First-principles data

HSE06 predicts that a Ge DB backed by three Ge atoms near the Ge(001)/SiO2 interface (in the germanium, 0.7 Å away from interface 1) (remark: one site in one model; one charge is only metastable; this method failed its lab check on Si and SiC) has an ε(0/-1) − E_VBM, a-SiO2 of 3.34 eV and an E_CBM(a-SiO2) − ε(0/-1) of 4.13 eV.
HSE06 predicts that a Si vacancy near the SiO2 interface with fully relaxed (001)-oriented Si0.5Ge0.5 (0.8 Å into the Si0.5Ge0.5 from interface 2, at a site bonded to 1 Ge + 2 O + 1 Si) (remark: one site in one model; one charge is only metastable; includes a wider rearrangement of the stack; this method missed its lab check) has an ε(+1/0) − E_VBM, a-SiO2 of 4.05 eV and an E_CBM(a-SiO2) − ε(+1/0) of 3.42 eV.
HSE06 predicts that Sb_Si close to the SiO2–Si3N4 interface (d = 1.3 Å from interface 2 into a-SiO2, first shell 1 N / 3 O) (remark: one site in one model; this method missed its lab check) has an ε(0/-1) − E_VBM, a-SiO2 of 3.39 eV and an E_CBM(a-SiO2) − ε(0/-1) of 4.08 eV.